Computed values

tetragonal LaZrTi (space group P4/nmm) was studied in r²SCAN, where its quadrupole coupling size (Zr) equals 7.95 MHz, its highest NQR line (Zr) equals 2.39 MHz, its field gradient Vzz (Ti) equals 3.00 ×10²¹ V/m², its field gradient's asymmetry (Ti) equals 0.00, its quadrupole coupling size (Ti) equals 17.9 MHz and its highest NQR line (Ti) equals 3.84 MHz.